DFT results

compound  space group  method  remark  near-Fermi-level density of states (DOS, window half-width ≈ 0.2 eV) [states/eV per atom]
BaPbTa₂Se₆  P4/mmm  DFT-PBEsol  doubtful  0.379